With r2SCAN+rVV10//rev-vdW-DF2, we obtain for the reaction Ta(CH$_{3}$)Cl$_{4}$* + H* → TaCl$_{4}$* + CH$_{4}$* on Al-terminated Al$_{3}$Ta(110) (remark: the same calculation in rev-vdW-DF2 missed its lab check; a lower minimum lies just before the saddle) a ΔE‡ from the separately adsorbed reactants of 0.52 eV.
Calculations on iridium cluster (n = 2) on a bare RuAl(110) substrate (unreacted with the surface) with DFT (PBEsol) (remark: the same calculation in r2SCAN+rVV10 missed its lab check) yield an energy of the heaped or upright form less the flat-lying form of 3.43 eV.
Calculations on the reaction [C5H4N]* + Mo(PhEt)2 → [C5H4N]Mo(PhEt)* + PhEt (Mo(PhEt)2 = bis(ethylbenzene)molybdenum) at a full inhibitor layer of pyridine (bound by pyridine → C5H4N* + ½ H2; 4.7 per nm²) on W (110), bare (1.48 nm² cell, gas at 10 Pa) with transition-state theory on r2SCAN+rVV10 (remark: not checked against measurements; from a constrained structure, not a true saddle; with estimated vibrations) yield a log10 of the frequency factor for reaction of the adsorbed molecule in s⁻¹ at 250 °C of 11.6 and a log10 of the surface reaction rate constant relative to the adsorbed state, k in s⁻¹, T = 250 °C of -34.6.
With r2SCAN ΔSCF on r2SCAN+rVV10 geometries, we obtain for a surface Mo atom (bonded to O and 10 Mo, and to C of the adsorbate; 1.1 Å below the adsorbate-free surface's top heavy atom; one of 2 alike) beside reacted AlMe3 (split into C2H6Al (on O) and CH3 (on Mo)) on Mo(110) slab with a p(2×1) array of O adatoms in threefold-coordinated hollows (½ monolayer) (coverage 0.89 per nm²) (remark: its lab check passed, but had no case like this; other products may be lower) a BE(Mo 3d5/2) relative to the Fermi edge with single-line experimental calibration of 228.16 eV, a Mo 3d5/2 binding energy shift relative to the substrate peak of 0.26 eV, an initial-state part of BE(Mo 3d5/2) − BE(substrate Mo 3d5/2) of 0.35 eV and a final-state (screening) contribution to the Mo 3d5/2 binding energy shift from the substrate line of -0.09 eV.
With detailed balance with unit sticking on RPBE//rev-vdW-DF2, we obtain for CH$_{3}$N(CH$_{3}$)CH$_{2}$C(CH$_{3}$)O adsorbed on the NiSi (010) facet terminated by nickel and silicon (b axis shortest, c axis longest) (remark: the same calculation in rev-vdW-DF2 missed its lab check on binding energies) a log10 of the desorption rate constant in s⁻¹ at 200 °C of 9.2, a log10 of the desorption rate constant in s⁻¹ at 300 °C of 11.2 and a log10 of the desorption rate constant in s⁻¹ at 400 °C of 12.6.
Calculations on hydrogen interstitial defect in a-In-Ga-O, In/Ga = 1/5 (180-atom sample no. 7) with HSE06 (relaxed in HSE06) (remark: a learned potential made the glass; not checked against measurements; the RPA puts such levels lower in energy) yield a charge transition level ε(+1/-1) below the CBM using the lowest-energy site of each charge state (-1 state restricted to the hydride) of -0.46 eV and an E$_{c}$ − E(+1/-1), lowest-energy site for each charge state of -0.34 eV.
With LC-ωPBE-D3(BJ)/SMD//B3LYP-D4 with no outer waters, we obtain for the aqueous conversion of [ZnF(H2O)5]⁺ (octahedral, singlet) to [ZnF(H2O)3]⁺ (tetrahedral, singlet) (balanced by liquid water) (remark: not checked against measurements) a change in standard Gibbs free energy at 25 °C of 3.4 kJ mol⁻¹.
Calculations on an O atom (bonded to 3 Ga; 3.34 Å from the defect) at an O vacancy (charge 0; the missing O was bonded to 2 Ga and 1 Zn; nearest metals Ga at 1.4 Å, Ga at 1.5 Å, Zn at 2.1 Å, Ga at 2.8 Å and Ga at 3.7 Å) in non-crystalline In–Ga–Zn oxide with [In]:[Ga]:[Zn] = 2:1:1 with r2SCAN meta-GGA (remark: such values missed their lab check; a learned potential made the glass) yield an electric quadrupole coupling constant C_Q of the O-17 nucleus of 5.90 MHz and an EFG asymmetry parameter η of 0.66.
Calculations on PCl3 adsorbed on p(2×2) asymmetric-dimer structure of clean Ge(100) (1.28 nm² cell) with HSE06-D3(BJ)//r2SCAN+rVV10 (remark: not checked against measurements) yield an adsorption energy of the intact molecule, negative when bound of -1.09 eV.
Calculations on an isolated 0.68 nm thick (110) slab of tetragonal MoSi$_{2}$ [I4/mmm, no. 139] (3 atomic layers, with 5.6 Cl atoms/nm² adsorbed in an ordered layer on the top face) with r2SCAN meta-GGA (remark: not checked against measurements) yield a chlorine adsorption energy ΔE$_{ads}$ per adatom (referenced to ½ Cl$_{2}$, negative if favorable, without zero-point correction) of -2.00 eV.
With r2SCAN-D4//ωB97X-D3(BJ) (ωB97X-V for some structures), we obtain for the gas-phase oxidative addition Ru(PhEt) + HCl → RuH(PhEt)Cl (PhEt: ethylbenzene) (remark: the same calculation in ωB97M-V missed its lab check on transition metals' reaction enthalpies) a 298 K reaction enthalpy of -263.2 kJ mol⁻¹.
Calculations on bis(cyclopentadienyl)dihydridomolybdenum adsorbed on amorphous WO$_{3}$ with an OH density of 4.1 nm⁻², as a model of native W oxide (1.46 nm² cell) with rev-vdW-DF2//r2SCAN+rVV10 (remark: not checked against measurements; one patch of a glass that a learned potential made) yield an adsorption energy of the intact molecule, negative when bound of -1.22 eV.
With rev-vdW-DF2, we obtain for CH$_{3}$CHC(O)CHCHC* → CH$_{2}$CHC(O)CHCHC* + H* on Rh(211) (remark: not checked against measurements) a reaction energy for separately adsorbed reactants and products of -0.39 eV.
With RPBE + Boltzmann transport with electron-phonon scattering, we obtain for γ''-NbNi3 [I4/mmm] (remark: the same calculation in r2SCAN missed its lab check) an electrical resistivity due to phonon scattering at 295 K, current along a of 10.1 micro-ohm cm, an electron-phonon resistivity at 295 K along [001] of 18.9 micro-ohm cm, a phonon-limited ρ (295 K, from direction-averaged σ) of 12.0 micro-ohm cm and an electron mean free path at 295 K, ρλ/ρ$_{ph}$ of 11.4 nm.
Calculations on gaseous Re(OH)3 (name: trihydroxorhenium) with ωB97X-D3(BJ) yield a ZPVE of 1.106 eV, a lowest harmonic wavenumber ν̃_min of 180 1/cm and a harmonic wavenumber of the highest-frequency mode of 3806 1/cm.
With B2GP-PLYP-D3(BJ)//ωB97X-D3(BJ), we obtain for gaseous IrCp(NH3) (name: ammine(cyclopentadienyl)iridium) (remark: not checked against measurements) a vertical ionisation energy (VIE) of 5.69 eV and an adiabatic ionisation potential (AIP) of 5.59 eV.